Computed values

DFT-r2SCAN gives cubic Li2PtH6 (lithium hexahydridoplatinate(IV)) [Fm-3m] a volume of 8.3 Å³/atom.
DFT-PBE gives tetragonal Li3Mn2GeP [P4mm] a volume of 14.7 Å³/atom.
DFT-r2SCAN predicts that cubic Os2NbAl [Fm-3m] has a density of 13.99 g/cm³, an energy above competing phases of -188 meV/atom, a cohesive energy of 7.12 eV/atom and a states at Fermi level of 0.06 per eV per atom.
r²SCAN linear response, mean field predicts that trigonal Mn2BiSb [P-3m1] (transition: Curie) has a mean-field Curie temperature by linear response of 777 K.
DFT-PBE gives ilmenite-type CuVO3 [R-3] a density of 5.28 g/cm³, an energy above competing phases of 44 meV/atom and a cohesive energy of 5.36 eV/atom.
DFT-HSE06 predicts that cubic RbMgH3 (rubidium magnesium hydride) [Pm-3m] has a theoretical band gap of 3.24 eV.
r²SCAN+rVV10 gives orthorhombic LuO(OH) (lutetium oxide hydroxide) [Pmn2_1] a volume of 10.7 Å³/atom.
DFT-HSE06 gives HAsOBr2 [P-1] a theoretical least direct gap of 4.62 eV.